With DFT (PBEsol), we obtain for Sb(Sn) (site 2 of 3) in triclinic SnGe in P-1 (sublattice concentration 1/12) a substitution energy E_sub of 0.42 eV.